First-principles data

[Hf(C2H4NO2)(C2H5NO2)(OH)(H2O)3]2+ cation in aqueous media, pentagonal bipyramidal, singlet, ligand bound by 1 amine N and 2 carboxyl O, protonated at amine N; ligand, in any protonation state: glycinate; ωB97M-V/SMD//B3LYP-D4 with no outer waters; lowest Wiberg bond index (WBI) among the Hf–carboxyl O bonds: 0.44; WBI_max for Hf–O(carboxyl): 0.55; ligand amine N–Hf Wiberg bond order: 0.41; Wiberg bond order of the Hf–hydroxide bond: 1.06; smallest WBI between Hf and a coordinated water molecule: 0.35; Hf–H₂O Wiberg bond order (highest value): 0.40